amorphous HfO2 with 6.7 F per nm², reaction F* + HfCl4 → Cl* + HfFCl3 at a full inhibitor layer of aniline (bound by aniline → aniline*; 3.3 per nm²), 1.19 nm² cell, gas at 10 Pa / transition-state theory on optB88-vdW//r2SCAN+rVV10 (remark: not checked against measurements; one patch of a glass that a learned potential made; the slab has a lower form; with estimated vibrations) / log10 of the desorption rate constant of the gaseous product in s⁻¹ at 250 °C 12.9
a-SiO2 with a surface OH coverage of 4.1 per nm², reaction O-H* + Ru(EtCp)2 → O-Ru(EtCp)* + EtCpH (Ru(EtCp)2 = bis(ethylcyclopentadienyl)ruthenium) at a full inhibitor layer of trimethoxy(propyl)silane (bound by Si(nPr)(OMe)3 + H* → SiC5H13O2* + CH4O; 2.8 per nm²), less one molecule per cell,, supercell area 1.45 nm², p_gas = 10 Pa / transition-state theory on optB88-vdW//r2SCAN+rVV10 (remark: not checked against measurements; one patch of a glass that a learned potential made; the slab has a lower form; with estimated vibrations) / log10 of the desorption rate constant of the gaseous product in s⁻¹ at 250 °C 7.1 / base-10 logarithm of the reactive sticking coefficient, 250 °C -18.7